DFT results

1. CaWO$_4$ [I4$_1$/a], +3.38% shear deformation between [110] and [001]: HISS calculated E$_g$ (direct) 6.702 eV, elastic strain energy 1.532 meV/atom, shearing stress 1.123 GPa